crystal	symmetry	functional	result
orthorhombic Sr3AlAs3	Cmce, orthorhombic	r2SCAN+rVV10	RMS atomic displacement (As, a axis, 298 K) 0.097 angstrom; RMS atomic displacement (As, b axis, 298 K) 0.105 angstrom; u_rms of As along c at 298 K 0.098 angstrom
orthorhombic Ca3AlSb3	Pnma, orthorhombic	r2SCAN+rVV10	RMS atomic displacement (Sb, a axis, 298 K) 0.099 angstrom; RMS atomic displacement (Sb, b axis, 298 K) 0.096 angstrom; u_rms of Sb along c at 298 K 0.102 angstrom
orthorhombic LaPt	Cmcm, orthorhombic	r2SCAN meta-GGA	RMS atomic displacement (La, a axis, 298 K) 0.098 angstrom; RMS atomic displacement (La, b axis, 298 K) 0.099 angstrom; u_rms of La along c at 298 K 0.103 angstrom; RMS atomic displacement (Pt, a axis, 298 K) 0.109 angstrom; RMS atomic displacement (Pt, b axis, 298 K) 0.108 angstrom; u_rms of Pt along c at 298 K 0.102 angstrom
tetragonal SnGe2O4	P42/mbc, tetragonal	r2SCAN meta-GGA	u_rms of Sn along c at 298 K 0.058 angstrom; root-mean-square displacement of tin perpendicular to the c axis at 298 K 0.082 angstrom; u_rms of Ge along c at 298 K 0.094 angstrom; root-mean-square displacement of germanium perpendicular to the c axis at 298 K 0.089 angstrom; u_rms of O along c at 298 K 0.082 angstrom; root-mean-square displacement of oxygen perpendicular to the c axis at 298 K 0.101 angstrom
hexagonal Fe3(BO3)F3	P63/m, hexagonal	r2SCAN+U	u_rms of Fe along c at 298 K 0.081 angstrom; root-mean-square displacement of iron perpendicular to the c axis at 298 K 0.084 angstrom; u_rms of B along c at 298 K 0.081 angstrom; root-mean-square displacement of boron perpendicular to the c axis at 298 K 0.071 angstrom; u_rms of O along c at 298 K 0.100 angstrom; root-mean-square displacement of oxygen perpendicular to the c axis at 298 K 0.078 angstrom
CaY2Ge4O12	Cmme	r2SCAN meta-GGA	RMS atomic displacement (Ca, a axis, 298 K) 0.069 angstrom; RMS atomic displacement (Ca, b axis, 298 K) 0.123 angstrom; u_rms of Ca along c at 298 K 0.090 angstrom; RMS atomic displacement (Y, a axis, 298 K) 0.088 angstrom; RMS atomic displacement (Y, b axis, 298 K) 0.064 angstrom; u_rms of Y along c at 298 K 0.074 angstrom
orthorhombic CaPtSn	Pnma, orthorhombic	r2SCAN meta-GGA	RMS atomic displacement (Ca, a axis, 298 K) 0.099 angstrom; RMS atomic displacement (Ca, b axis, 298 K) 0.100 angstrom; u_rms of Ca along c at 298 K 0.099 angstrom; RMS atomic displacement (Pt, a axis, 298 K) 0.096 angstrom; RMS atomic displacement (Pt, b axis, 298 K) 0.088 angstrom; u_rms of Pt along c at 298 K 0.092 angstrom
tetragonal Sr5B4TeO14	P4/mnc, tetragonal	r2SCAN meta-GGA	u_rms of O along c at 298 K 0.121 angstrom; root-mean-square displacement of oxygen perpendicular to the c axis at 298 K 0.116 angstrom
tetragonal Zr9Ni2P4	P4/mbm, tetragonal	r2SCAN meta-GGA	u_rms of Zr along c at 298 K 0.069 angstrom; root-mean-square displacement of zirconium perpendicular to the c axis at 298 K 0.066 angstrom; u_rms of Ni along c at 298 K 0.091 angstrom; root-mean-square displacement of nickel perpendicular to the c axis at 298 K 0.071 angstrom; u_rms of P along c at 298 K 0.067 angstrom; root-mean-square displacement of phosphorus perpendicular to the c axis at 298 K 0.067 angstrom
monoclinic LiH3As2O7	C2/m, monoclinic	r2SCAN meta-GGA	RMS atomic displacement (Li, a axis, 298 K) 0.136 angstrom; RMS atomic displacement (Li, b axis, 298 K) 0.135 angstrom; u_rms of Li along c at 298 K 0.120 angstrom; RMS atomic displacement (H, a axis, 298 K) 0.167 angstrom; RMS atomic displacement (H, b axis, 298 K) 0.164 angstrom; u_rms of H along c at 298 K 0.155 angstrom
orthorhombic FeB	Cmcm, orthorhombic	r2SCAN meta-GGA	RMS atomic displacement (Fe, a axis, 298 K) 0.055 angstrom; RMS atomic displacement (Fe, b axis, 298 K) 0.051 angstrom; u_rms of Fe along c at 298 K 0.058 angstrom; RMS atomic displacement (B, a axis, 298 K) 0.066 angstrom; RMS atomic displacement (B, b axis, 298 K) 0.067 angstrom; u_rms of B along c at 298 K 0.058 angstrom
tetragonal YMnSi	P4/nmm, tetragonal	r2SCAN meta-GGA	u_rms of Y along c at 298 K 0.072 angstrom; root-mean-square displacement of yttrium perpendicular to the c axis at 298 K 0.072 angstrom; u_rms of Mn along c at 298 K 0.072 angstrom; root-mean-square displacement of manganese perpendicular to the c axis at 298 K 0.078 angstrom; u_rms of Si along c at 298 K 0.084 angstrom; root-mean-square displacement of silicon perpendicular to the c axis at 298 K 0.073 angstrom
BaSb2B2O7	R32	r2SCAN meta-GGA	u_rms of Ba along c at 298 K 0.103 angstrom; root-mean-square displacement of barium perpendicular to the c axis at 298 K 0.110 angstrom; u_rms of Sb along c at 298 K 0.084 angstrom; root-mean-square displacement of antimony perpendicular to the c axis at 298 K 0.084 angstrom; u_rms of B along c at 298 K 0.093 angstrom; root-mean-square displacement of boron perpendicular to the c axis at 298 K 0.080 angstrom
CuGa2AsSe2	I-4m2	r2SCAN meta-GGA	u_rms of Cu along c at 298 K 0.127 angstrom; root-mean-square displacement of copper perpendicular to the c axis at 298 K 0.124 angstrom; u_rms of Ga along c at 298 K 0.097 angstrom; root-mean-square displacement of gallium perpendicular to the c axis at 298 K 0.094 angstrom; u_rms of As along c at 298 K 0.089 angstrom; root-mean-square displacement of arsenic perpendicular to the c axis at 298 K 0.086 angstrom
rhombohedral RhRuF6	R-3, rhombohedral	r2SCAN meta-GGA	u_rms of Rh along c at 298 K 0.070 angstrom; root-mean-square displacement of rhodium perpendicular to the c axis at 298 K 0.075 angstrom; u_rms of Ru along c at 298 K 0.071 angstrom; root-mean-square displacement of ruthenium perpendicular to the c axis at 298 K 0.074 angstrom; u_rms of F along c at 298 K 0.107 angstrom; root-mean-square displacement of fluorine perpendicular to the c axis at 298 K 0.099 angstrom
monoclinic Ba2CaCuCr2F14	C2/c, monoclinic	r2SCAN+U	RMS atomic displacement (F, a axis, 298 K) 0.117 angstrom; RMS atomic displacement (F, b axis, 298 K) 0.112 angstrom; u_rms of F along c at 298 K 0.118 angstrom